Calculated properties

Calculations on Nb3 O6 Sc1 in P-62m with hybrid DFT (HSE06) yield a net moment of 0.00 μB per atom.
With DFT (r2SCAN), we obtain for B1 Be12 C5 in P4/nmm a net moment of 0.00 μB per atom.
With DFT (r2SCAN), we obtain for Ag1 S1 in F-43m a net moment of 0.00 μB per atom.
With DFT (r2SCAN), we obtain for As1 Cu1 Na2 S2 Se2 in C2 a net moment of 0.00 μB per atom.
With DFT (r2SCAN), we obtain for Ca2 Nb2 O7 in P21 a net moment of 0.00 μB per atom.
Calculations on Cd1 Si1 Te4 Zn1 in I-4 with r2SCAN+rVV10 yield a net moment of 0.00 μB per atom.
With DFT (r2SCAN), we obtain for CuAu-ordered GaAlN2 in P-4m2 a net moment of 0.00 μB per atom.
Calculations on Co5 Pt4 in I4/mmm with DFT (r2SCAN) yield a net moment of 1.28 μB per atom.
With r2SCAN+D4, we obtain for Hf4N3F2 in P-3m1 a net moment of 0.00 μB per atom.
Calculations on P4 Ru1 Ti1 in P2/m with hybrid DFT (HSE06) yield a net moment of 0.00 μB per atom.
Calculations on Cd1 P2 in P43212 with r2SCAN+rVV10 yield a net moment of 0.00 μB per atom.
Calculations on B2 Ti1 V1 in Amm2 with DFT (r2SCAN) yield a net moment of 0.00 μB per atom.
Calculations on C2 Mo1 Re3 in P-6m2 with DFT (r2SCAN) yield a net moment of 0.00 μB per atom.
Calculations on N3 Sc1 Zr2 in P4/nmm with DFT (r2SCAN) yield a net moment of 0.00 μB per atom.
With DFT (r2SCAN), we obtain for N4 Sr1 in Pnma a net moment of 0.00 μB per atom.
Calculations on Ge1 Se1 in Cmc21 with r2SCAN+rVV10 yield a net moment of 0.00 μB per atom.